PdPt2Te3Se3 (R3) by DFT (r2SCAN) -> calculated energy gap 0.00 eV
Mg₃HgS₃Se (Cm) by DFT-PBEsol -> average volume per atom 24.1 A^3/atom
SrAlZn₂Si₂ (P3̄m1), lattice parameters set to SrMgZn₂Si₂ values by DFT-PBEsol -> out-of-plane (c-axis) ρλ product 55.06 10⁻¹⁶ Ω m²
Al5PSb4 (I-4) by DFT (r2SCAN) -> lowest ω_opt(Γ) (< 0 if imaginary) 88.72 cm-1, average lattice thermal conductivity at 300 K 33.94 W m⁻¹ K⁻¹, κL perpendicular to c at 300 K 33.92 W m⁻¹ K⁻¹, lattice thermal conductivity parallel to c (300 K) 33.98 W m⁻¹ K⁻¹, isotropic average of the lattice thermal conductivity tensor at 300 K in the absence of isotopic disorder 34.71 W m⁻¹ K⁻¹
Ta₄GaC₂P (P6̄m2) by DFT (r2SCAN) -> room-temperature resistivity 20.9 micro-ohm cm
Sr2Zn4GaSnGe2 (Amm2) by r²SCAN+SOC -> DOS near EF (about ±0.2 eV) 0.190 states/eV per atom
La₂In₂TeSe₃ (Pm) by optPBE-vdW -> formation energy from the elements -1.35 eV per atom
rock-salt SrO by DD-r²SCANH -> calculated energy gap 6.09 eV; vs lab value: band gap = 5.7 eV
Sn₂SSe₃ (P1̄) by DFT (r2SCAN) (remark: doubtful: it includes the strain energy of another functional's geometry) -> formation energy from the elements -0.44 eV per atom
CrRh3 (P63/mmc) by DFT (r2SCAN) -> average volume per atom 13.6 A^3/atom
CaScTaPt2 (I-4m2) by HISS -> DOS near EF (about ±0.2 eV) 0.336 states/eV per atom
Zr₄N₂TeSe (P6̄m2) by AM05 -> DOS near EF (about ±0.2 eV) 0.425 states/eV per atom